Formula  Space group  Case  Theory  Remark  Result  measured
triclinic Bi2Pd5  P-1  Vac_Pd^0 defect (site 1 of 4), 28-site supercell  r2SCAN  -  density of states within about 0.4 eV of the Fermi level 0.477 states/eV per atom  -
monoclinic HfCs2Cl4Br2(010)  C2/m  14.7 Å thick film  HSE06  -  ionization potential 7.46 eV  -
Ga2GeS  I-42d  -  PBEsol  -  volume 22.2 Å³/atom  -
monoclinic RbGeF2Cl  P21/m  Br_Cl defect, substitution level 1/6  HSE06  -  calculated widest gap near the Fermi level 4.708 eV; calculated gap between filled and empty levels 4.708 eV  -
rhombohedral Co4Fe  R-3m  -  BEEF-vdW  -  magnetic moment 1.89 μB/atom  Fe0.2Co0.8 (alloy): saturation moment per atom 1.95 μB
NiAl3  Pnma  (001) surface, 4.8 Å film  r2SCAN  doubtful  work function 4.40 eV  -
Zr3Mo3N4  R32  Ta substituting for Zr, 1 in 12  r2SCAN  -  lattice constant a 5.282 Å; lattice constant c 15.68 Å; mean distance from the doped site to its 4 nearest neighbours 2.207 Å; change in volume per atom -0.617 %  -
trigonal Co2PbF6  P-31m  Vac_F^0 defect, 27-atom supercell, referenced to the pure elements  BLYP  doubtful: it includes the strain energy of another functional's geometry  formation energy 4.20 eV  -
cubic FeBaO3  -  Lu_Ba defect, substitution level 1/8  PBEsol  -  lattice constant a 3.870 Å; mean distance from the doped site to its 12 nearest neighbours 2.641 Å; change in volume per atom -1.637 %  -
orthorhombic Sn3CuAu2(110)  Cmcm  8.3 Å thick film  r2SCAN+SOC  -  work function 4.50 eV  -
tetragonal Fe4YGe2(100)  P42/mnm  10.7 Å thick film  HSE06  -  calculated band gap 0.00 eV  -
hexagonal Ni3Mg2As(10-10)  P63/mmc  4.3 Å thick film  PBEsol  -  surface energy 1.72 J/m2  -
trigonal RhFe5  P-3m1  Vac_Fe^0 defect (site 3 of 3), 36-atom supercell, Fe-rich conditions  PBEsol  -  formation energy 2.04 eV  -
AlCu4  -  (110) film, slab thickness ca. 12 Å, Miller indices {210} in the underlying cubic lattice, Ir substitution at the outermost Cu positions  optPBE-vdW  -  work function 4.96 eV  -
rhombohedral Zr2Sc3N4(10-11)  R-3m  11.0 Å thick film  HSE06  doubtful: it includes the strain energy of another functional's geometry  surface energy 2.65 J/m2  -
MgV2O2F8  C2/m  -  rVV10  -  lowest optical phonon at the zone centre (negative if imaginary) 41.85 cm⁻¹  -